| Compound | System | Theory | Remark | Band position (harmonic approximation) [1/cm] |
|---|---|---|---|---|
| amorphous SiO2 with 4.1 OH/nm² | band of the Si-O stretch of O bonded to Mo and Si (mixed with the symmetric Mo-O stretch of O bonded to Mo and Si; the higher in wavenumber of 2 such; one mode per cell) at the reacting site before the step O-H* + (O)2MoCl3* → (O)3MoCl2* + HCl (earlier: MoCl5 binds at O-H and loses Cl as HCl, then the grafted group loses Cl as HCl to another O-H), 1.5 nm² supercell | rev-vdW-DF2 | such values missed their lab check in r2SCAN+rVV10; one small patch, and a learned potential made the glass | 929 |